| compound | symmetry | functional | result |
|---|---|---|---|
| CoF3·2H2O | C2/m | r2SCAN+rVV10 | magnetic moment 0.00 μB per atom |
| Tl2HgPdF6 | C2/m | DFT (r2SCAN) | largest atomic moment 1.34 μB; magnetisation 0.00 T; lead of parallel spins over the best other order -48 meV per magnetic atom |
| Pb3Zn3WSi2O12F2 | P321 | hybrid DFT (HSE06) | volume 14.6 Å³ per atom |
| GdMgOsB6 | P2/m | DFT (r2SCAN) | largest atomic moment 6.93 μB; magnetisation 0.88 T; size of the spin polarisation at Fermi level 16 %; lead of parallel spins over the best other order 2 meV per magnetic atom |
| Li2AgAuS2 | C2/c | DFT-PBEsol | magnetic moment 0.00 μB per atom |
| ThOs | P63/mmc | r2SCAN+rVV10 | volume 23.8 Å³ per atom |
| Sr3ScAlP4 | C2 | hybrid DFT (HSE06) | computed band gap 2.25 eV |
| ordered TeBr0.5Cl0.5 | C2/m | r2SCAN+D4 | magnetic moment 0.00 μB per atom |
| Lu2O2IBr | P21/m | HSEsol | magnetic moment 0.00 μB per atom |
| BiAuTe2 | Pnma | r2SCAN+rVV10 | shear modulus 10 GPa; Young's modulus 27 GPa |
| AgSnF6 | P21/c | DFT (r2SCAN) | formation energy -2.10 eV per atom |
| Cu2TaNbO6 | R-3 | DFT (r2SCAN) | magnetic moment 0.00 μB per atom |
| Cs2AuTaS4 | C2 | r2SCAN+rVV10 | computed least direct gap 2.79 eV |
| SrCoCuP2 | P4/nmm | DFT (r2SCAN) | magnetic moment 0.12 μB per atom |
| Bi2CoFeO6 | Cm | r2SCAN+U | formation energy -1.40 eV per atom |
| barium disulfide | C2/c | r2SCAN+rVV10 | rise of pressure for each kelvin at fixed volume and 300 K by r2SCAN 1.54 MPa/K |
| Mn4SbAs3 | P-6m2 | DFT (r2SCAN) | volume 18.5 Å³ per atom |
| CoMn2ReO6 | P-1 | r2SCAN+U | volume 11.6 Å³ per atom |
| YBeNS | P63mc | r2SCAN+rVV10 | volume 15.2 Å³ per atom |
| Gd4N2S3 | Pnnm | DFT-PBE | computed band gap 1.18 eV |
| KZnAs | P63/mmc | DFT (r2SCAN) | density 3.79 g/cm³; energy above competing phases -103 meV/atom; cohesive energy 2.34 eV/atom |
| Ni2MnGe | I4/mmm | DFT (r2SCAN) | shear modulus 62 GPa; Young's modulus 164 GPa |
| Dy2SiTe | I41/amd | DFT (r2SCAN) | volume 27.2 Å³ per atom |
| USbS | I4/mmm | r2SCAN+rVV10 | computed band gap 0.00 eV |